Cu3PtCo4O8 (R-3m); PET-OMAD-S (machine-learned potential); ΔH_mix relative to PtCoO2 (R-3m) and CuCoO2 (R-3m) 12.99 meV/atom